Simulation summary

C$_4$H$_6$FN$_3$Zn (I$\bar{4}$2d, tetragonal) by r²SCAN+rVV10 → incompressibility 39 GPa
MnGa$_2$ (P4/mmm, tetragonal) by DFT-r2SCAN → average Bader volume of Mn 12.5 Å3, average Bader volume of Ga 18.2 Å3
TbRe$_2$SiC (Cmcm, orthorhombic) by DFT-r2SCAN → intensity reflection coefficient at 450 nm 43 %, intensity reflection coefficient at 550 nm 55 %, intensity reflection coefficient at 633 nm 56 %, intensity reflection coefficient at 650 nm 56 %
UO$_2$(H$_3$PO$_2$)(H$_2$PO$_2$)$_2$ (P2$_1$2$_1$2$_1$, orthorhombic) by DFT-r2SCAN → P 3p PDOS per atom integrated over occupied states 1.9, phosphorus 3p band centre (filled states only, valence band top at zero) -5.01 eV, O 2p PDOS per atom integrated over occupied states 4.8, oxygen 2p band centre (filled states only, valence band top at zero) -2.51 eV
Cs$_2$PbZn$_2$Se$_4$ (C2/m, monoclinic) by r²SCAN+rVV10 → Cs 5p PDOS per atom integrated over occupied states 6.0, cesium 5p band centre (filled states only, valence band top at zero) -8.71 eV, Pb 6s PDOS per atom integrated over occupied states 2.0, lead 6s band centre (filled states only, valence band top at zero) -6.98 eV, Pb 6p PDOS per atom integrated over occupied states 1.6, Zn 3d PDOS per atom integrated over occupied states 10
Ta$_2$V$_4$Co$_3$C$_3$ (C2/c, monoclinic) by DFT-r2SCAN → net magnetization 0.2 μ_B/atom
CeRh3 (Pm-3m) by DFT-r2SCAN → elastic constant C$_{11}$ 272 GPa, elastic constant C$_{12}$ 143 GPa, elastic constant C$_{44}$ 84.4 GPa
TlSrFe$_2$Cl$_8$ (C2/m, monoclinic) by r²SCAN+U+rVV10 → average Bader charge of Tl 0.81 e, average Bader charge of Sr 1.65 e, average Bader charge of Fe 1.50 e, average Bader charge of Cl -0.68 e
Ti$_4$Sb$_2$N (Pbam, orthorhombic) by DFT-r2SCAN → plasma frequency 2.42 eV, root-mean-square Fermi velocity 2.46 ×10⁵ m/s, bulk resistivity × electron mean free path 22.7 ×10⁻¹⁶ Ω m², min. plasma freq. 2.00 eV, maximum Drude plasma frequency 2.90 eV, ρ$_{0λ}$ along the best axis 16.5 ×10⁻¹⁶ Ω m²
AgSbTe (C2/m, monoclinic) by r²SCAN+rVV10 → small-sphere absorption in water over the 400–700 nm range 9.1 μm²/μm³, small-sphere absorption in water over the 700–1350 nm range 3.5 μm²/μm³
Zr$_2$GaSn (P2$_1$/m, monoclinic) by DFT-r2SCAN → average Bader volume of Zr 16.9 Å3, average Bader volume of Ga 22.4 Å3, average Bader volume of Sn 28.1 Å3
Sr$_3$Fe$_2$PtO$_9$ (P$\bar{3}$m1, trigonal) by r²SCAN+U → average Bader volume of Sr 15.6 Å3, average Bader volume of Fe 6.9 Å3, average Bader volume of Pt 11.1 Å3, average Bader volume of O 12.0 Å3
C16H14Br2N2O2 (P21/c) by r²SCAN+rVV10 → m$_h$ at 27° to the (001) plane normal 3.1 m_0, m$_h$* (∥ b) 6.7 m_0, effective mass of holes at an angle of 2° to [10$\bar{1}$] 14 m_0
YCu2Sb2O4Se2 (I4/mmm) by r²SCAN+rVV10 → average Bader charge of Y 2.27 e, average Bader charge of Cu 0.41 e, average Bader charge of Sb 1.87 e, average Bader charge of O -1.36 e, average Bader charge of Se -0.70 e
Ba$_3$(BO$_3$)(PO$_4$) (P6$_3$mc, hexagonal) by DFT-HSE06 → computed band-gap energy 5.0 eV
V$_3$O$_2$F$_6$ (P$\bar{1}$, triclinic) by r²SCAN+U → mean atomic volume 12 Å³ per atom
LaNi$_2$Al$_3$ (Cmcm, orthorhombic) by DFT-r2SCAN → wavelength of the reflectance dip 650 nm, reflectance at the local minimum of the reflection spectrum 48 %
GdMn$_2$O$_5$ (Pbam, orthorhombic) by r²SCAN+U → Gd 5d PDOS per atom integrated over occupied states 1.1, gadolinium 5d band centre (filled states only, valence band top at zero) -3.50 eV, Gd 4f PDOS per atom integrated over occupied states 7.1, gadolinium 4f band centre (filled states only, valence band top at zero) -2.88 eV, Mn 3d PDOS per atom integrated over occupied states 4.8, manganese 3d band centre (filled states only, valence band top at zero) -3.75 eV
BaNi3V2O8(OH)2 (R-3m) by r²SCAN+U → hole effective mass in the ab plane 5.0 m_0
Lu$_4$O$_4$Se$_3$ (Amm2, orthorhombic) by DFT-r2SCAN → average Bader volume of Lu 12.8 Å3, average Bader volume of O 13.2 Å3, average Bader volume of Se 27.7 Å3
Rb3Ce2YSe6 (C2/m) by r²SCAN+rVV10 shifted to the HSE06 gap → direct absorption edge (α = 1 μm⁻¹) 3.23 eV, computed E$_{onset}$ − E$_g$ 0.29 eV, direct absorption edge (α = 10 μm⁻¹) 5.11 eV, direct contribution to the absorption coefficient at 589 nm 0.00 per μm, ideal solar cell efficiency η (thickness L = 0.5 μm, direct absorption) 1.5 %
K2Ag2NpSe4 (C2/m) by r²SCAN+rVV10 → energy separation to the next valence band of the same spin 0.41 eV
NaHg$_2$GaCl$_4$ (P1, triclinic) by r²SCAN+rVV10 → energy offset between the first and second valence bands 1.68 eV
YRh$_2$IrGa$_4$ (R$\bar{3}$m, rhombohedral) by DFT-r2SCAN → N(E$_F$) including spin-orbit coupling 0.29 per eV per atom